tetragonal magnesium orthotitanate by r2SCAN meta-GGA -> powder d 0.00 pm/V, largest d with pump and harmonic polarised alike 0.00 pm/V
LuGa2 (Imma) by r2SCAN meta-GGA -> plasma energy 4.7 eV, root mean square Fermi speed 0.61 ×10⁶ m/s, states of both spins at Fermi level 0.43 per eV per atom, electron phonon coupling lambda 0.43, transport electron phonon coupling 0.47, phonon energy below which half of the transport coupling lies 13 meV